At the r²SCAN with HSE06 band edges level, the point defect V_{Mo} in wolframite-type MgMoO4 shows an emission width at 300 K (hole capture at charge -2) of 0.65 eV.

At the DFT (r2SCAN) level, the (001) face of Y2IrPtSi4 (space group Amm2) (top layer a half layer of Y, then Si) shows a work function of 3.12 eV.

According to r²SCAN+rVV10, the (10-1) face of In2Te5 (space group C2/m) (top layer a half layer of Te, then Te and Te, from the bulk band edges) has an ionization energy of 5.06 eV.

At the r²SCAN+rVV10 level, SbAs (space group R3m) shows a nearest neighbours (Sb–As) of 2.72 Å.

At the DFT (r2SCAN) level, the (101) surface of Ba2PdGa10 (space group I4/mmm) (ending in Ga over Ga, Ga, Ga and Ba) shows a work function of 3.84 eV.

At the hybrid DFT (HSE06) level, Ti_{Hf}–V_{Hf} in monoclinic HfO2 (remark: the host may rearrange around Ti_Hf–v_Hf(0); Ti_Hf–v_Hf can rearrange into a lower defect; the host may rearrange around v_Hf(0)) shows a binding energy (positive if they attract) (Ti_Hf(0) + v_Hf(0) → Ti_Hf–v_Hf(0)) of 0.43 eV.

According to r²SCAN with HSE06 band edges, vanadium replacing Zn in Zn5TeSe4 (space group I-4m2) (lattice site 4e (0, 0, 0.19), growth environment where the defect forms most readily) has a formation energy with Fermi level in mid gap of 1.15 eV.

At the r²SCAN with HSE06 band edges level, Be on Mg's site in MgBeS2 (space group I-42d) shows a zero phonon line (electron capture at charge +1) of 3.95 eV, a relaxation energy (electron capture at charge +1) of 1.18 eV, a mean phonon energy (electron capture at charge +1) of 35 meV, a lower bound on the Huang Rhys factor (electron capture at charge +1) of 33.3, a classical barrier to nonradiative capture (electron capture at charge +1) of 1.62 eV and an emission peak if radiative (electron capture at charge +1) of 2.77 eV.

According to r²SCAN with HSE06 band edges, the point defect V_{Sr} in SrB2S4 (space group P2_1/c) has a zero phonon line (electron capture at charge -1) of 2.73 eV, a relaxation energy (electron capture at charge -1) of 0.44 eV, a mean phonon energy (electron capture at charge -1) of 54 meV, a lower bound on the Huang Rhys factor (electron capture at charge -1) of 8.1, a classical barrier to nonradiative capture (electron capture at charge -1) of 3.00 eV and an emission peak if radiative (electron capture at charge -1) of 2.30 eV.

According to r²SCAN+U, the point defect V_{C}^0 in spherocobaltite (CoCO3) (C-rich limit) has a unrelaxed formation energy of 9.99 eV and a change of net moment of 0.0 μB.

At the r²SCAN+rVV10 with HSE06 band edges level, Ge on B's site in h-BN (space group P63/mmc) (remark: The perfect crystal gains by a distortion that a defect or a carrier set off in another calculation, so it is probably unstable at 0 K, and these numbers are for the undistorted form) shows a unpaired electrons (charge +1) of 0.00, a unpaired electrons (charge 0) of 1 and a unpaired electrons (charge -1) of 0.00.

At the hybrid DFT (HSE06) level, the (120) face of KVO3 (space group Pbcm) (top layer O, then O and O, from the bulk band edges) shows an ionization energy of 8.53 eV.

At the DFT (r2SCAN) level, a configurationally random alloy of Pt0.508Au0.492 (space group Fm-3m) shows a mean nearest neighbour distances (Au–Au) of 2.86 Å, a mean nearest neighbour distances (Au–Pt) of 2.86 Å and a mean nearest neighbour distances (Pt–Pt) of 2.82 Å.

At the DFT (r2SCAN) level, a configurationally random alloy of Mn0.25Fe0.75Pd (space group P4/mmm) shows a volume of 14.1 Å³ per atom.

According to r²SCAN+U, a configurationally random alloy of Fe0.25Zn0.75V2O4 (space group I4_1/a) has a mixing energy of 1.3 meV/atom, an interaction parameter of 0.049 eV per shared site, a density of 5.08 g/cm³ and a volume above Vegard's law of 0.1 %.

At the r²SCAN with HSE06 band edges level, the point defect Al_{Ti} in TiGe2O6 (space group C2/c) shows a zero phonon line (electron capture at charge 0) of 3.43 eV, a relaxation energy (electron capture at charge 0) of 1.22 eV, a mean phonon energy (electron capture at charge 0) of 62 meV, a classical barrier to nonradiative capture (electron capture at charge 0) of 1.00 eV, an emission peak if radiative (electron capture at charge 0) of 2.21 eV and an emission width at 300 K (electron capture at charge 0) of 0.71 eV.

At the r²SCAN with HSE06 band edges level, the point defect As_{i} in Ga8As7P (space group F-43m) (at the allowed chemical potentials that minimize its formation energy) shows a formation energy with Fermi level at valence band top (charge +1) of 3.23 eV, a formation energy with Fermi level at valence band top (charge 0) of 3.47 eV and a formation energy with Fermi level at valence band top (charge -1) of 4.40 eV.

According to r²SCAN with HSE06 band edges, the point defect Mg_{In} in InGaN2 (space group I-42d) (chemical potentials set by the host's decomposition products) has a formation energy with Fermi level at valence band top (charge 0) of 1.78 eV and a formation energy with Fermi level at valence band top (charge -1) of 1.83 eV.

At the r²SCAN+rVV10 with HSE06 band edges level, the point defect Al_{Mg} in Mg2CdSeS2 (space group Cmc2_1) shows a transition level above valence band (+1/0) of 3.38 eV and a transition level below conduction band (+1/0) of 0.06 eV.

According to r²SCAN+rVV10, the (01-12) face of C12H24INaO6 (space group R-3) (top layer H, then H, H (out of HC), HC2O (out of H2C2O), O, H, HC (out of H3C) and H, from the bulk band edges) has an electron affinity of 0.07 eV.

At the r²SCAN with HSE06 band edges level, the point defect N_{As} in Hf2RhIrAs2 (space group Pm) (Wyckoff site 1b, x = 0.12, y = 0.5, z = 0.88, growth conditions minimizing the defect formation energy) shows a formation energy with Fermi level in mid gap of 5.90 eV.

At the r²SCAN+rVV10 level, the (33-1) face of Mg2CdTe3 (space group Cc) (top layer Mg2CdTe3, then Mg2CdTe3, from the bulk band edges) shows an ionization energy of 5.95 eV.

According to r²SCAN+U, the (0001) face of CoSnF6 (space group R-3) (top layer a half layer of Co, then 3 F, from the bulk band edges) has an ionization energy of 8.99 eV.

According to r²SCAN+rVV10, the (100) face of orthorhombic perovskite CsCaI3 (top layer 2 I, then Cs) has a filled surface states above valence top of 0.37 eV and a tensile surface stress averaged over directions of 0.1 N/m.